Simulation summary

Task: estimate the r2SCAN+rVV10 result for the (100) facet of AcO [#216] (remark: may be polar).
Answer: specific surface energy 0.55 J/m²

Task: estimate the r2SCAN+rVV10 result for MgIn4Te4 [#166].
Answer: atomic volume 30.5 Å³ per atom

Q: What does r2SCAN+U+rVV10 give for LiCuO2 [#11]?
A: The bulk modulus B is 82 GPa.

Q: What does DFT (PBEsol) give for CsTi4Mo6In4 [#123]?
A: The magnetic moment is 0.00 μ_B/atom.

Task: estimate the HSE06 hybrid DFT result for Mg2InSbTe2 [#36].
Answer: atomic volume 34.4 Å³ per atom

Task: estimate the HSE06 with spin-orbit coupling result for RbSbTe2 [#166].
Answer: Eg,dir − Eg (HSE06+SOC) 0.42 eV and HSE06 energy gap without minus with spin-orbit interaction 0.19 eV

Q: What does r2SCAN+rVV10 give for the (121) surface of SrSn2Se5 [Pbam] (remark: perhaps lowered by a distortion)?
A: The specific surface energy is 0.45 J/m².

Task: estimate the r2SCAN meta-GGA result for the (111) surface of YCoGe2 [Cmcm] (no spin).
Answer: specific surface energy 1.32 J/m²

Q: What does r2SCAN+rVV10 give for Zr2Te7 [#162]?
A: The bulk modulus B is 26 GPa.

Task: estimate the r2SCAN+rVV10 result for Tl4Y7UCl28 [#1].
Answer: ρ_calc 4.05 g/cm³, signed distance to the hull of all other phases (positive above) 11 meV per atom and crystal binding energy relative to isolated atoms 4.45 eV per atom

Task: estimate the r2SCAN+rVV10 result for smirnite (Bi2O2(TeO3)).
Answer: bulk modulus B 54 GPa

Q: What does r2SCAN+rVV10 give for the (001) surface of V2WMo2O12 [P21/c]?
A: The E_vac − E_VBM is 5.98 eV.